DFT results

gas-phase reaction CH3 → CH2 + H
functional: RPBE//PBE0-D3(BJ)
enthalpy of reaction at 298 K: 446.4 kJ mol⁻¹

amorphous Si3N4 surface with 4.3 NH2 nm⁻² and 4.3 NH nm⁻², diethyl sulfide adsorbed, at a gas pressure of 10 Pa, in a 1.16 nm² simulation cell
functional: transition-state theory on r2SCAN+rVV10
remark: not checked against measurements; one patch of a glass that a learned potential made; the slab has a lower form
common logarithm of the fraction of sites occupied by the intact molecule at equilibrium at 250 °C, disregarding reactions: -6.6

4H-silicon carbide in P63mc, chlorine substitutional on carbon (ClC), 4H polytype, charge +3, on the C site with 4 Si at 1.89 Å, atom: C with 4 Si at 1.82 to 1.91 Å, 3.2 Å from the defect
functional: r2SCAN
net Bader charge on C in the ground state: -2.72 e
change in C Bader charge relative to the perfect crystal: 0.01 e

gaseous SbCl2(OEt), name: dichloro(ethoxo)antimony
functional: ωB97M-V//ωB97X-D3(BJ)
weight of Sb-centered 5p orbitals in the relaxed anion's excess-electron orbital: 78 %
weight of Cl-centered 3p orbitals in the relaxed anion's excess-electron orbital: 16 %
RMS radius of the excess-electron orbital in the relaxed anion: 1.9 Å

clean C54-TiSi2(001) surface, reaction Mo(C6H6)2 → C12H11Mo* + H* (by C-H scission), 1.57 nm² of surface per supercell
functional: r2SCAN+rVV10
remark: this method missed its lab check on barriers; a structure isn't fully relaxed; the saddle may be that of another motion; the slab has a lower form
transition-state level, with the zero of energy at the separated reactants: 0.63 eV

the reaction MoOCl4* → MoCl4* + O* on Mo(110) precovered with 23.2 B per nm², 1.12 nm² cell
functional: harmonic transition-state theory on rev-vdW-DF2
remark: this method missed its lab check on clean surfaces' barriers; an adsorbed state may be short-lived; an earlier saddle may be higher; may be too fast, as any rise to the separated fragments isn't counted
log10 of the forward rate coefficient in s⁻¹ at 200 °C: 2.6
log10 of the forward rate coefficient in s⁻¹ at 300 °C: 4.4
log10 of the forward rate coefficient in s⁻¹ at 400 °C: 5.8

the reaction dmap* + H2O* → Hdmap* + OH* on Cu(111), Hdmap: 1-dimethylamino-2-propanol, dmap: 1-dimethylamino-2-propoxide
functional: harmonic transition-state theory on r2SCAN+rVV10//rev-vdW-DF2
remark: the same calculation in rev-vdW-DF2 missed its lab check on barriers
base-10 logarithm of the per-site forward rate constant in s⁻¹ at 200 °C and unit coverages: 8.1
base-10 logarithm of the per-site forward rate constant in s⁻¹ at 300 °C and unit coverages: 8.5
base-10 logarithm of the per-site forward rate constant in s⁻¹ at 400 °C and unit coverages: 8.9
300 °C reverse rate constant per site at unit coverages, log10(k/s⁻¹): 12.2

Si–Si bond breaking by F⁻ attack on Si(OH)3-SiH3 in water (cluster model for Si), 3 extra explicit H2O, [etchant] = 1 M, associative pathway
functional: LC-ωPBE-D3(BJ)/SMD//B3LYP-D4
remark: this method missed its lab check
Gibbs free energy of the product complex relative to the separated reactants at 25 °C: -69.7 kJ mol⁻¹

an extra Ag atom in amorphous SiO2, charge +1, Fermi level at mid-gap, mean over cells' lowest sites
functional: PBEsol on r2SCAN geometries
remark: not checked against measurements; a learned potential made the glass
solution energy relative to bulk Ag: 2.02 eV
insertion energy relative to an isolated Ag atom: -1.07 eV

O substituting for one Ir atom at a depth of 4.4 Å in Ir(111), O displaced from the lattice site after relaxation
functional: rev-vdW-DF2
height h of O above the top atoms of the bare surface: -4.73 Å
distance of O from the ideal lattice position: 1.10 Å
r(O–nearest Ir): 2.02 Å
Bader charge on O: -0.75 e
greatest distance moved by a host atom: 0.11 Å

Co (cobalt) in P63/mmc, (0001) cleavage through a layer of substitutional Nb on Co sites, Γ_Nb = 4.78 nm⁻² (1 per 4 primitive 2D cells), cell charge q = 0, cleaved between atomic planes spaced by 1.98 Å
functional: PBEsol
normal traction Tn at rigid opening δ = 0.25 Å: 26.7 GPa
normal traction Tn at rigid opening δ = 0.45 Å: 34.0 GPa
normal traction Tn at rigid opening δ = 0.56 Å: 34.9 GPa
normal traction Tn at rigid opening δ = 0.65 Å: 34.4 GPa
normal traction Tn at rigid opening δ = 0.9 Å: 30.4 GPa
normal traction Tn at rigid opening δ = 1.4 Å: 18.7 GPa

Si-O bond-breaking step in wet etching of low-k SiCOH (modeled by the Si(CH3)(OH)2-OSiH3 cluster) by NH3 in water, 3 extra explicit H2O, [etchant] = 1 M, associative pathway
functional: r2SCAN-D4/SMD//B3LYP-D4
remark: this method missed its lab check; the change with temperature is unreliable
log10(k_Eyring/s⁻¹) per bond at 80 °C with 1 mol/L etchant: -3.7

densified amorphous SiO2, one NO molecule, at one cell's bottleneck, in a ring of 7 Si and 7 O atoms, centred 1.9 Å from the nearest atom of the undisturbed glass, closest contact N to O 2.23 Å
functional: r2SCAN+rVV10
remark: the glass is a bond-switching model; the search can miss sites where the gas takes an electron or reacts; a lower path may be missing
jump length across the barrier: 4.7 Å
maximum net displacement of a glass atom in the jump over the barrier: 0.3 Å
single-jump Ea from the less stable side (coarser settings): 1.26 eV
single-jump Ea from the more stable side (coarser settings): 1.69 eV

Si(100)-(2×1), with one OH and one H on each dimer, and every OH on the same side of the row, reaction O-H* + SiH2Cl2 → O-SiH2Cl* + HCl (first ligand exchange), 1.18 nm² cell
functional: HSE06-D3(BJ)//r2SCAN+rVV10
remark: r2SCAN+rVV10 missed its lab check on barriers
E_act (adsorbed reactants → TS): 0.48 eV
energy of the activated complex with the isolated reactants taken as zero: -0.08 eV
backward activation energy from the adsorbed product complex: 0.62 eV
overall energy barrier including desorption (largest rise from any state to a subsequent one): 0.48 eV

SiH3SiH2SiH2 adsorbed on Si-terminated ZrSi2(021) (axes c < a < b)
functional: optB88-vdW//rev-vdW-DF2
remark: the same calculation in rev-vdW-DF2 missed its lab check
formation energy referenced to gas-phase SiH4 and H2: -1.43 eV

amorphous In-Ga-Zn-O (In:Ga:Zn = 4:1:1), H atom (neighbours In at 1.95 Å (which has 5 O), In at 2.00 Å (5 O), In at 2.29 Å (4 O); nearest O at 2.83 and 2.87 Å) at an O vacancy holding two H (charge 0; as two H on metals; the missing O was bonded to 3 In and 1 Zn; nearest metals In at 2.1 Å, In at 2.1 Å, In at 2.1 Å, In at 3.3 Å and In at 3.8 Å)
functional: LAK on r2SCAN geometries
remark: such values missed their lab check, which had only other elements; a learned potential made the glass; includes a lasting rearrangement of the glass
²H C_Q: 0.042 MHz
asymmetry ηQ of the quadrupole coupling tensor: 0.68

ligand exchange reaction [Fe(H2O)6]³⁺ + C3H6NO2⁻ → [Fe(C3H7NO2)(OH)(H2O)4]²⁺ + H2O in water, ligand, in any protonation state: β-alaninate
functional: LC-ωPBE-D3(BJ)/SMD//B3LYP-D4 with no outer waters
remark: the same calculation in ωB97M-V/SMD missed its lab check; the method's mean absolute error on like measurements is 8.8 log units
base-10 logarithm of the binding constant K at 25 °C: 26.5

OsH2⁺ formation from gas-phase OsH3 (e⁻ + OsH3 → OsH2⁺ + H + 2e⁻)
functional: CCSD(T)//ωB97X-D3(BJ)
remark: not checked against measurements
thermodynamic threshold energy at 0 K: 11.29 eV

SiFI2(ads) → SiI2(ads) + F(ads) on Si-terminated IrSi(011) (axes b < a < c)
functional: rev-vdW-DF2
breaking F-Si bond distance at the TS: 2.02 Å
absolute value of the transition-state imaginary frequency, frozen slab: 167 cm⁻¹
q_Bader(ads) at the TS: -0.04 e
E_ZPE(TS) − E_ZPE(IS): -0.03 eV

In2O3 (amorphous), O atom (bonded to 4 In at 2.10 to 2.29 Å), defect-free quenched configuration #4
functional: r2SCAN
remark: such values missed their lab check; a learned potential made the glass
nuclear quadrupole coupling constant C_Q of ¹⁷O: 2.32 MHz
asymmetry ηQ of the quadrupole coupling tensor: 0.70

monoclinic HfO2 in P21/c, Nb on Hf's site, net spin 0 μB at charge +1 and 1 μB at charge 0
functional: HISS
remark: such values missed their lab check
energy released on relaxing charge state +1 from the equilibrium geometry of charge state 0 to its own: 1.00 eV
dimensionless Huang–Rhys coupling constant S for the defect relaxing in charge state +1 from its charge 0 geometry: 16
ħΩ (charge +1, +1/0 configuration coordinate): 59 meV
energy released on relaxing charge state 0 from the equilibrium geometry of charge state +1 to its own: 1.02 eV
dimensionless Huang–Rhys coupling constant S for the defect relaxing in charge state 0 from its charge +1 geometry: 16
ħΩ (charge 0, +1/0 configuration coordinate): 57 meV

gas-phase dissociation Cu(acac)(PH3) → Cu(PH3) + acac, acac: acetylacetonato
functional: B2GP-PLYP-D3(BJ)//ωB97X-D3(BJ)
remark: not checked against measurements
BDE at 0 K: 4.54 eV

the gas-phase dissociative ionization e⁻ + Ru(cod)(CO)2 → Ru(CO)2⁺ + cod + 2 e⁻, cod: 1,5-cyclooctadiene
functional: PBE0-D3(BJ)//ωB97X-D3(BJ)
remark: not checked against measurements
thermodynamic threshold energy at 0 K: 10.19 eV

Al(C2H5)I* → Al(C2H5)* + I* on the Al-terminated Al3Ta(110) surface
functional: rev-vdW-DF2
remark: this method puts whole depositions too far uphill
ΔE_rxn (species adsorbed separately): 0.33 eV

underdense amorphous InGaZnO4 of density 5.24 g/cm³, Ga atom (bonded to 4 O at 1.80 to 1.90 Å), defect-free quenched configuration #1
functional: r2SCAN
remark: such values missed their lab check; a learned potential made the glass; the sign means little, as η is near 1
⁷¹Ga quadrupole coupling C_Q (eQV_zz/h): 19.8 MHz
asymmetry ηQ of the quadrupole coupling tensor: 1

reaction BiF5(g) → BiF4(g) + F(g)
functional: ωB97M-V//ωB97X-D3(BJ)
remark: not checked against measurements; unsure, as CCSD(T) disagrees
BDE at 0 K: 2.51 eV

Si on the Al site at the 180° domain boundary on the (10-10) plane in wurtzite AlN, IDB* zigzag wall, q = +1, 185 Å² of wall per defect, wall kept planar as it moves
functional: r2SCAN+rVV10
remark: not checked against measurements
domain-wall motion barrier without the defect, for the same wall area: 6.034 eV

hexagonal La2O3 in P-3m1, Al on La's site, charge -1, spin 1/2, about Cs symmetry, nucleus: La with 7 O at 2.32 to 2.73 Å, 3.86 Å from the atom with the most spin, mean of 2 alike
functional: DD-PBE0 on HSE06 geometries
remark: the cell is far too small for this state
∫(ρ↑ − ρ↓) dV over the atom's Voronoi cell: 0.005 electrons

excess hydrogen atom in a-Ta4N5, avg. over cells, site of lowest energy
functional: r2SCAN
remark: a learned potential made the glass
distance from H to the nearest host atom: 1.64 Å
coordination number of H: 2.7

In-Zn-O in the amorphous phase (In:Zn at. ratio 1:2), In atom (bonded to 5 O; to 6 O without the defect; 2.35 Å from the defect) at an O vacancy (charge +2; the missing O was bonded to 3 In and 1 Zn; nearest metals In at 2.3 Å, Zn at 2.5 Å, In at 2.7 Å, In at 3.2 Å and In at 3.3 Å)
functional: r2SCAN
remark: not checked against measurements; a learned potential made the glass; without the cell's charged background, about 0.2 eV higher per unit of positive charge; with the core hole its sign may differ
In 1s binding energy shift without final-state effects, relative to the In average in the defect-free film: 0.15 eV
defect-induced initial-state shift in the In 1s binding energy of the same atom: 0.45 eV

the 180° domain wall on (21-30) in wurtzite MgS, an IDB* with a kink every 2½ cells, whose step moves those kinks, at -3% biaxial strain across the polar axis
functional: r2SCAN
remark: not checked against measurements
γDW: 121.2 mJ/m²
domain-wall motion barrier per unit wall area: 94.7 mJ/m²
change in polarization across the domain wall: 122.1 μC cm⁻²

gas-phase reaction Al(dmap)(CH3)2 → Al(CH3N(CH3)CH2CH(CH2)O)(CH3) + CH4, dmap: 1-dimethylamino-2-propoxide
functional: optB88-vdW//PBE0-D3(BJ)
remark: not checked against measurements
enthalpy of reaction at 298 K: 110.0 kJ mol⁻¹